HfSi2 (hafnium disilicide) (Cmcm), suspended (010)-oriented film, 1.7 nm in thickness,, 11 atomic layers, both faces Si-terminated and cut 2.10 Å above the next Hf layer / DFT (r2SCAN) / separation of atomic planes 1 and 2 from the top after relaxation: 2.207 Å / separation of atomic planes 2 and 3 from the top after relaxation: 0.626 Å / separation of atomic planes 3 and 4 from the top after relaxation: 1.598 Å
2H-aluminum nitride, substitutional Co impurity at the Al site, charge +1, spin 5/2, about C3v symmetry, nucleus: N with 4 Al at 1.88 to 1.91 Å, 3.08 Å from the atom with the most spin / r²SCAN on HSE06 geometries / e²Qq/h (¹⁴N): -0.02 MHz / N↑ − N↓ in the atom's Voronoi cell: 0.005 electrons
dissociation of adsorbed SiH2F2 into adsorbed SiHF2 and H on Rh(100) / r²SCAN+rVV10//rev-vdW-DF2 (remark: the same calculation in rev-vdW-DF2 missed its lab check; it probably has a faster way to split; no saddle was found on the path; a reactant or product has no intact minimum) / energy of the highest point on the proposed path relative to the gas-phase reactant: -0.30 eV
Ti(0001) clean surface, reaction NH3 → NH2* + H* (dissociative adsorption), 1.19 nm² cell / r²SCAN+rVV10 (remark: r2SCAN+rVV10's magnetism here may be an artefact) / change in activation energy on including ZPE, with the adsorbed state as the initial state: -0.17 eV / ZPE correction to the transition state energy, referenced to the separated reactants: -0.08 eV / zero-point vibrational contribution to ΔE_ads in the pre-reaction state: 0.09 eV / zero-point vibrational energy (ZPVE) correction to the reaction energy of the product relative to the separated reactants: -0.09 eV
amorphous 1:4:1 indium-gallium-zinc oxide, O atom (neighbours Ga at 1.82 Å (which has 4 O), Ga at 1.93 Å (5 O), In at 2.22 Å (2 O); 3.57 Å from the defect) at an O vacancy holding one H (charge -1; as H on metal; the missing O was bonded to 1 In and 2 Ga; nearest metals Ga at 1.8 Å, Ga at 2.0 Å, In at 2.5 Å, Zn at 3.3 Å and Ga at 3.4 Å) / DFT (r2SCAN) (remark: not checked against measurements; a learned potential made the glass; it may ionize in a larger cell; metals trap two of the electrons, and in HSE06 such forms are almost never as stable as charge +1; without the cell's charged background, about 0.2 eV higher per unit of positive charge; with the core hole its sign may differ) / initial-state O 1s binding energy relative to the average for oxygen in the defect-free film: -0.61 eV / initial-state ΔBE(O 1s) vs. the same atom without the defect: -0.48 eV
the gas-phase ligand exchange TaHCl4 + SiH4 → TaH2Cl3 + SiH3Cl / ωB97M-V//ωB97X-D3(BJ) / ratio of the Eckart tunneling-corrected to the uncorrected rate constant for the highest TS at 100 °C: 1 / ratio of the Eckart tunneling-corrected to the uncorrected rate constant for the highest TS at 200 °C: 1 / ratio of the Eckart tunneling-corrected to the uncorrected rate constant for the highest TS at 300 °C: 1 / ratio of the Eckart tunneling-corrected to the uncorrected rate constant for the highest TS at 400 °C: 1
a 4-atom W cluster on hydroxylated monoclinic HfO2(-111), with 2.3 terminal OH and 2.3 bridging OH per nm², unreacted with the surface / HSE06+D3(BJ)//r²SCAN+rVV10 (remark: the same calculation in r2SCAN+rVV10 missed its lab check; rests on an intact structure that is metastable against reacting with the surface) / E_upright/heaped − E_flat: 0.13 eV
hydrogen-terminated silicon (110) with one Si-H bond per top-layer atom, etch step (*Si)SiH3 + *Si-H → *Si-*Si + SiH4(g) (SiH4 leaving, with a neighbour's H; once the site has reacted with 2 H2), 1.25 nm² cell / RPBE//r²SCAN+rVV10 (remark: r2SCAN+rVV10 missed its lab check on desorption; may include the relief of strain in an etched pit) / ΔEr (final state: separated products): -0.87 eV / desorption energy of the gas-phase product: -0.24 eV
clean W(110) surface, C atom (bonded to H and 2 C, and to W of the surface; one of 3 alike) of intact adsorbed aniline, coverage 0.88 per nm² / r²SCAN ΔSCF on r²SCAN+rVV10 geometries (remark: not checked against measurements) / core-level C 1s binding-energy shift (relative to C bonded to H and 2 C in gaseous aniline, a mean over 3 such atoms, after adding the adsorbate-free surface's work function): -0.71 eV / initial-state part of the C 1s shift (relative to C bonded to H and 2 C in gaseous aniline, a mean over 3 such atoms, after adding the adsorbate-free surface's work function): 1.91 eV / final-state (screening) part of the C 1s shift (relative to C bonded to H and 2 C in gaseous aniline, a mean over 3 such atoms, after adding the adsorbate-free surface's work function): -2.62 eV
Pmc21 MgZnO2 doped with 2.6×10^21 cm^-3 Ga on Zn sites (12.5% substitution), ordered alloy, periodic array of neutral dopants, at the undoped r2SCAN lattice / DFT (r2SCAN) (remark: not checked against measurements) / average linear lattice expansion if the cell were free to relax: 0.321 % / fractional change in lattice parameter a upon cell relaxation: 0.255 % / εb, dopant-induced strain along b with the cell relaxed: 0.241 % / lattice strain parallel to c on releasing the cell constraint: 0.467 % / (Δa/a)/N_dopant: 1.21 Å³ / theoretical lattice-strain contribution to the doping-induced band gap change: -0.033 eV
clean Ge(001) 2×1, reaction SiF4(g) → SiF3* + F* (dissociative adsorption; the two halves go to the two atoms of one dimer) at whichever two nearby dimer atoms give the lowest path (bare Ge and bare Ge), 2.56 nm² cell / RPBE//r²SCAN+rVV10 (remark: not checked against measurements) / pre-reaction adsorption energy, negative when bound: 0.09 eV / reaction energy relative to the separated reactants: 0.02 eV
parallel-stacked AlS bilayer (GaSe structure) along the AbbA BccB → AbbA CaaC sliding path, sites lettered from the bottom, anions in capitals / rev-vdW-DF2 (remark: the same calculation in r2SCAN+rVV10 missed its lab check) / shear domain wall thickness in the FK model: 4.40 nm
monoclinic (P21/c) Hf0.5Zr0.5O2 with Sr on 3.12% of the cation sites and compensating vacancies on 1.56% of the O sites, clamped to the polar phase's (111) plane at +2% biaxial strain, in its own lowest orientation, one quasi-random Zr16Hf15SrO63 cell / DFT-PBEsol (remark: not checked against measurements) / energy referenced to the polar Pca21 film: -12.1 meV per formula unit
WO3 (tungsten trioxide) (P21/c), substitutional Rh impurity at the W site, with the pure elements as reservoirs / rev-vdW-DF2 with HSE06 band edges (remark: not checked against measurements) / formation energy with the Fermi level at midgap: 8.30 eV / most stable charge state with the Fermi level at midgap: -1 e
Al(N(CH3)2)Cl2 adsorbed on Al-terminated Ni2Al3(10-11) / RPBE//rev-vdW-DF2 (remark: the same calculation in rev-vdW-DF2 missed its lab check) / adsorbate binding energy (negative = attractive): -1.78 eV / reaction energy of formation from solid aluminum and the gases CH4, NH3, HCl and H2: -1.76 eV
β-Si3N4(0001) with 6.0 NH2 and 6.0 NH per nm², etch step (*N)2(*NH)SiCl + HF(g) + H2O(g) → (*N)2SiClF···*NH2 + H2O(g) (HF adding across the Si-N back bond (to *NH), with H2O as the proton's relay), 1.50 nm² cell / r²SCAN+rVV10 (remark: not checked against measurements; includes a rearrangement after desorption; other bonds change too) / desorption energy of the gas-phase product: -1.07 eV